First-principles data

Calculations on a Si vacancy with added 2 H near the interface of SiO2 on the polar faces of 4H-SiC (3.2 Å into the 4H-SiC from interface 1, the Si face, (0001), of 4H-SiC against SiO2) with hybrid DFT (HSE06) (remark: one site in one model; this method missed its lab check) yield a -1/-2 trap level above the valence band edge of 4H-SiC of 2.03 eV.